Density: theory against experiment

Co2(PO4)Cl (C2/c)
- calculated, r²SCAN+U: 3.94 g/cm³
- experiment: 3.92 g/cm³ (single crystal)

Ru2B3 (P63/mmc)
- calculated, DFT-PBE: 8.245 g/cm³
- calculated, DFT-PBEsol: 8.439 g/cm³
- calculated, DFT (LDA): 8.59 g/cm³
- experiment: 8.32 g/cm³ (hexagonal, theoretical density from lattice)

Er5S7 (C2/m)
- calculated, DFT-r2SCAN: 6.66 g/cm³
- experiment: 6.71 g/cm³ (x-ray)

NpB2 (P6/mmm)
- calculated, DFT-PBEsol: 13.74 g/cm³
- calculated, DFT-r2SCAN: 12.37 g/cm³
- calculated, DFT-PBE: 13.13 g/cm³
- experiment: 12.47 g/cm³ (hexagonal, theoretical density from lattice)